{"compound": "C12H16ClN5O2S", "space_group": "No. 2", "method": "r2SCAN+rVV10", "Vzz at the S nucleus [×10²¹ V/m²]": -20.4, "EFG asymmetry parameter η at the S site": 0.41, "S NQCC (absolute value) [MHz]": 34.3, "S NQR frequency ν_NQR (highest line) [MHz]": 17.6, "Vzz at the Cl nucleus [×10²¹ V/m²]": 5.46, "EFG asymmetry parameter η at the Cl site": 0.09}
{"compound": "Sc4GaC2As", "space_group": "No. 187", "method": "r²SCAN", "CIELAB lightness": 77, "a* value": -1, "b* (CIELAB color)": 8, "C* value in CIELAB color space": 8}
{"compound": "Ti2Ni", "space_group": "No. 227", "method": "r²SCAN", "density of states at the Fermi level [per eV per atom]": 1.07}
{"compound": "W2IrB2", "space_group": "No. 71", "method": "r²SCAN", "atomic volume [Å³ per atom]": 11}
{"compound": "Hf3RhIr2", "space_group": "No. 123", "method": "r²SCAN", "imaginary part of the dielectric constant due to interband transitions at 0.5 eV": 50, "imaginary part of the dielectric constant due to interband transitions at 0.75 eV": 34, "imaginary part of the dielectric constant due to interband transitions at 1 eV": 21, "imaginary part of the dielectric constant due to interband transitions at 1.25 eV": 17, "imaginary part of the dielectric constant due to interband transitions at 1.5 eV": 17, "imaginary part of the dielectric constant due to interband transitions at 2 eV": 12}
{"compound": "Li2CeBiS4", "space_group": "No. 10", "method": "r²SCAN", "net magnetization [μ_B/atom]": 0.1}
{"compound": "alpha-Ba2P2O7", "method": "r²SCAN", "average Bader volume of Ba [Å3]": 24.3, "average Bader volume of P [Å3]": 2.9, "average Bader volume of O [Å3]": 16.9}
{"compound": "LiMnVF6", "space_group": "No. 150", "method": "r2SCAN+U shifted to the HSE06 gap", "long-wavelength limit of the optical refractive index n∞": 1.52, "high-frequency dielectric constant ε∞": 2.31, "refractive index at 589 nm": 1.53, "birefringence in the long-wavelength limit": 0.004, "double refraction for 589 nm light": 0.003, "Abbe number Vd": 64}
{"compound": "Mn3C", "space_group": "P6322", "method": "r²SCAN", "maximum spin moment within an atomic sphere [μB]": 2.91, "stabilization energy of the best altermagnetic state over the best competing magnetic state [meV per magnetic atom]": -21}
{"compound": "C8H9CuF8N4Sb", "space_group": "No. 129", "method": "r2SCAN+rVV10", "electron DOS effective mass [m_e]": 13, "electron effective density of states (Nc) at room temperature [cm⁻³]": 1.2e+21, "ΔE to next CB (same spin) [eV]": 0.27, "hole mass [m_e]": 2.5, "mdh* [m_e]": 2.7, "NV (300 K) [cm⁻³]": 1.1e+20}
{"compound": "Mg3In4Sn", "space_group": "C2/m", "method": "r²SCAN", "In–In nearest-neighbor distance [Å]": 3.14, "distance between the nearest magnesium and indium atoms [Å]": 3.16, "distance between the nearest magnesium and tin atoms [Å]": 3.18}
{"compound": "Sc3Pd12In", "space_group": "No. 123", "method": "r²SCAN", "CIELAB lightness": 81, "a* value": -3, "b* (CIELAB color)": -7, "C* value in CIELAB color space": 7}
{"compound": "BaSc(AsO4)2", "space_group": "No. 12", "method": "r²SCAN", "E_form [eV atom⁻¹]": -2.2}
{"compound": "NaAc3Mn2O9", "space_group": "No. 164", "method": "r2SCAN+SOC", "Mn orbital magnetic moment (spin quantization axis along c) [μB]": -0.010, "orbital moment μL of Mn for spins parallel to the a axis [μB]": -0.009}
{"compound": "CaSc6Se8", "space_group": "Fm-3m", "method": "r²SCAN", "Sc 3d PDOS per atom integrated over occupied states": 1.9, "centroid of the occupied Sc 3d PDOS (EF = 0) [eV]": -3.48, "Se 4p PDOS per atom integrated over occupied states": 4.8, "centroid of the occupied Se 4p PDOS (EF = 0) [eV]": -4.51}
{"compound": "Ti5Co6Zn", "space_group": "No. 71", "method": "r²SCAN", "Zn atomic magnetic moment μ(Zn) [μB]": -0.05}